Simulation summary

- an extra S atom in amorphous Ti37Al27C36, in one cell, at the highest saddle of the easiest endless path, with nearby atoms Al 2.24, Al 2.25, Al 2.35, Ti 3.14, Ti 3.14, Ti 3.28 Å away: r2SCAN (remark: a learned potential made the glass) Bader atomic charge q(S) -1.73 e, approximate partial atomic volume of sulfur 12.3 Å3, max. host atom displacement (Al moves most) 1.26 Å
- zb-ZnS(110) with one H$_{2}$S per outermost Zn, 1/3 dissociated into SH + H, surface S atom (bonded to 3 Zn; accepting an H bond from N, accepting an H bond from S; 2.0 Å below the adsorbate-free surface's top heavy atom) beside reacted NH3 (turned into NH4 (with H from the slab, with no bond to the surface)), adsorbed at a surface density of 0.82 × 10¹⁴ per cm²: r²SCAN on r²SCAN+rVV10 geometries (remark: the surface is metastable, as it has a lower form; other products may be lower) Bader effective charge of sulfur in the ground state -0.99 e, Q$_{Bader}$ of S (final state, incl. core-hole charge) -0.62 e
- monoclinic HfO2 in P21/c, S on O's site next to Zr on Hf's site, charge 0, on the O site with 3 Hf at 2.04 to 2.14 Å, atom: S with 4 Hf at 2.37 to 3.18 Å, 1 Zr at 2.55 Å and 8 O at 2.68 to 3.00 Å, part of the defect: r2SCAN ground-state partial charge on sulfur from Bader analysis -1.11 e